DFT results

Task: estimate the r2SCAN+rVV10 result for a self-trapped hole polaron in ordered GeTe0.5Se0.5 (R3m) (remark: no self-trapped carrier was found).
Answer: polaron self-trapping energy 0.00 eV

Q: What does HSE06 give for Va_Si in Ba1 N2 O2 Si2 (Pbcn)?
A: The E(2−/4−) - E_VBM is 3.10 eV and the E_CBM - E(2−/4−) is 1.33 eV.

Q: What does r2SCAN give for the (111) surface of Ce3Tl5 (Cmcm) (ending in Tl over Tl and Ce)?
A: The surface relaxation Δz of the outer Tl atoms (relative to the slab center, outward positive) is -0.07 Å.

Task: estimate the r2SCAN with HSE06 band edges result for Va_O in O4 Sr1 Y2 (Pnma) (4c site (0.49, 0.25, 0.28), most favorable growth conditions for this defect) (remark: further charges may be stable).
Answer: E_f(q = +2, EF = E_VBM) -6.17 eV, E_f(q = +1, EF = E_VBM) -3.16 eV and E_f(q = 0, EF = E_VBM) 1.13 eV